rev-vdW-DF2 run on a 4-atom Sn cluster on bare AlN(10-10), lowest form found, unreacted with the surface (remark: the same calculation in r2SCAN+rVV10 missed its lab check; the program warned about an electronic state) finished: per-atom atomization energy of the supported cluster, to free atoms and the bare surface = 3.40 eV
scalar-relativistic MP2 run on isolated system of one neutral argon atom and one neutral platinum atom, lowest electronic state found, relative to the separate atoms (remark: not checked against measurements; lacks spin-orbit coupling, which matters here) finished: interaction energy at a separation of 2.8 Å = 0.024 eV
scalar-relativistic ωB97M-V run on isolated system of one neutral silicon atom and one neutral iridium atom, lowest electronic state found, spin-unrestricted (remark: unlike r2SCAN's) finished: Nα − Nβ at R = 0.9 Å = 1
HSE06 run on Si dangling bond (backed by three O) near the interface of nitrided SiO2 on Si0.75Ge0.25(110) strained to Si, 6.1 Å into the amorphous SiO2 from interface 1, total charge 0, reaction: Si• + H2 → Si-H + H (remark: one path at one site in one model; this method missed its lab check) finished: energy of the initial state with respect to the neutral dangling bond plus free H2 = 0.03 eV, apparent activation energy relative to the separated neutral dangling bond and gas-phase H2 = 0.49 eV, relative energy of the final state (zero: separated neutral dangling bond and H2 gas molecule) = 0.36 eV, reaction energy referenced to isolated reactants, with the products fully separated = 0.32 eV